[DFT (r2SCAN)] MgAlIrS4 in No. 74: ΔH_f = -1.0 eV atom⁻¹
[HSE06, on the structure from rev-vdW-DF2, of the electrons alone, at long wavelengths] β-SnS: birefringence at the HSE06 level = 0.909, index of refraction calculated with HSE06 = 3.945 [expt.: SnS (orthorhombic): refractive index 3.6 (single crystal, infrared, extrapolated to zero wavelength, excluding lattice and free-carrier parts, infrared reflection)]
[HSE06+D3] (NF3)(CF4) in No. 160: V/N = 17 Å³/atom
[DFT (r2SCAN)] Hf6NbN7 in No. 160: ΔH_f = -1.8 eV atom⁻¹
[DFT (r2SCAN)] GaAl(BO3)2 in No. 148: ΔH_f = -2.7 eV atom⁻¹
[DFT (r2SCAN)] Ca3MoN3 in No. 176: magnetic moment = 0.1 μ_B/atom
[Boltzmann equation in r2SCAN] BaLaCuTe3 in No. 62, temperature: 300: orientationally averaged κ_lat at 300 K from r2SCAN = 1.03 W/(m K), κ_lat along the lowest-conductivity axis (T = 300 K, BTE, r²SCAN) = 0.85 W/(m K), κ_L anisotropy (max/min) at 300 K from the r²SCAN phonon BTE = 1.54, ⟨Γ/ω⟩ (phonon BTE, r2SCAN, 300 K) = 3.05 %, relative coherence contribution to the lattice thermal conductivity at 300 K (BTE, r2SCAN) = 17.21 %
[hybrid DFT (HSE06)] BeSe in P63mc: theoretical energy gap = 3.9 eV [expt.: BeSe (F-43m): band gap 4.0 eV]
[hybrid DFT (HSE06)] MgAl2S4 in No. 82, temperature: 300: BTE-predicted c-direction phonon thermal conductivity κ_ph at 300 K in HSE06 = 15.51 W/(m K)
[DFT (r2SCAN)] LiSrS in P4/nmm: spectral width of the transparent region above the lowest plasmon frequency = 0.43 eV, bandwidth of hyperbolic dispersion = 0.81 eV, chroma in the L*a*b* color space = 4, L* colour parameter = 46, CIELAB a* = -4, b* value = 1
[Boltzmann equation in PET-MAD, on a structure that the potential relaxed and DFT didn't] Pt3TiO8 in P-1, temperature: 300, grain: 50: orientationally averaged κ_ph at T = 300 K from the BTE with MLIP force constants = 25.88 W/(m K), largest eigenvalue of the κ_l tensor at 300 K (MLIP + BTE) = 42.06 W/(m K), smallest principal value of the MLIP-based BTE lattice thermal conductivity tensor at 300 K = 11.57 W/(m K), lattice thermal conductivity anisotropy ratio κ_max/κ_min at 300 K (BTE, machine-learned potential) = 3.64, isotopically pure mean κ_L at 300 K (MLIP, BTE) = 26.04 W/(m K), average phonon linewidth-to-frequency ratio at 300 K from the Boltzmann transport equation with a machine-learned interatomic potential = 0.77 %
[DFT (r2SCAN)] NaLiTlBi (101) in No. 129: surface formation energy = 0.3 J/m^2
[HSE06 with spin-orbit coupling] SnTe in Pnma: minimum direct gap minus fundamental gap from HSE06 with spin-orbit coupling = 0.42 eV, E_g(HSE06) − E_g(HSE06+SOC) = 0.10 eV
[r2SCAN+rVV10] La3BiO2Se (01-18) in No. 160 (remark: may be polar): surface formation energy = 0.8 J/m^2
[phonons at Γ and the response to a field (r2SCAN+rVV10)] Ge4SbTe4 in P3m1, temperature: 300, bands: hse06, carriers: electrons, doping: 19: zero-frequency dielectric constant ε(0) given to AMSET = 83.0, effective polar phonon energy = 18 meV
[hybrid DFT (HSE06)] SrZn2Ga2N4 in P4/m: theoretical energy gap = 2.3 eV
[hybrid DFT (HSE06)] LiCuSn2TeSe2 in No. 160: V/N = 24 Å³/atom
[r2SCAN+U, harmonic] Cd3MnO4 in No. 65: mean phonon wavenumber at the r²SCAN+U level = 232 cm-1, r2SCAN+U ZPE = 43.1 meV/atom, maximum phonon frequency ω_max calculated with r²SCAN+U = 502 cm-1, one-dimensional root-mean-square displacement of oxygen at 0 K from r2SCAN+U = 0.0611 Å, r2SCAN+U mean force constant of O = 105 N/m, one-dimensional root-mean-square displacement of oxygen at 298 K from r2SCAN+U = 0.097 Å
[DFT (r2SCAN)] YAlN2 in No. 122: ρ = 4.69 g/cm3, energy relative to competing phases = 257 meV/atom, cohesive energy = 5.86 eV atom⁻¹
[hybrid DFT (HSE06)] LiTaO2 in No. 160: theoretical energy gap = 2.7 eV
[DD-RSH-CAM with spin-orbit coupling] Be2ZrGeN4 in No. 121: theoretical DD-RSH-CAM minimum direct gap minus fundamental gap = 0.41 eV
[DFT-PBEsol] HfTaN in No. 156: V/N = 14 Å³/atom
[phonons at Γ and the response to a field (r2SCAN)] Zn11SiSb9As in P1, temperature: 600, bands: hse06, carriers: holes, doping: 19: zero-frequency dielectric constant ε(0) given to AMSET = 32.5, effective polar phonon energy = 14 meV
[a thermal average over PBEsol's bands (fitted to HSE06's)] GaS in No. 160, carriers: electrons: m*_cond (electrons, HSE06 bands) = 0.446 m_e
[r2SCAN+rVV10] Be3As2 in No. 122: ΔH_f = -0.2 eV atom⁻¹
[DFT (r2SCAN)] ordered Hf0.5Zr0.5C in No. 166: V/N = 13 Å³/atom
[DFT (r2SCAN)] HfTi3Ir4Sn4 in No. 215: magnetic moment = 0.3 μ_B/atom
[the Boltzmann equation for a metal (on r2SCAN's electron-phonon coupling, with PBEsol's spin-orbit correction)] Ta2GaC MAX phase in No. 194, spin-orbit: if heavy: resistivity due to electron-phonon scattering at 300 K = 22.03 uOhm cm, phonon-limited resistivity at 300 K along the most conductive direction (r2SCAN, with any spin-orbit correction) = 16.35 uOhm cm, maximum-to-minimum directional resistivity ratio from r2SCAN with any spin-orbit coupling correction = 4.41, electronic mean free path ℓ at T = 300 K from r²SCAN, with any spin–orbit coupling correction included = 6.7 nm, Drude momentum relaxation time of electrons at 300 K in r2SCAN, with any spin-orbit coupling correction included = 9.4 fs, r2SCAN square-wire resistivity ρ (w = 8 nm, T = 300 K, any SOC correction included) = 25.6 uOhm cm
[DFT (r2SCAN)] johachidolite CaAlB3O7: ΔH_f = -3.0 eV atom⁻¹
[hybrid DFT (HSE06)] Mg30CdZnO32 in P4/mmm: magnetic moment = 0.0 μ_B/atom
[hybrid DFT (HSE06)] MgBe3Te4 in P-43m: theoretical lowest direct bandgap = 2.82 eV
[r2SCAN+U] Cd2NiO4 in P4122, (100) surface, no spin (remark: may be polar): surface formation energy = 1.3 J/m^2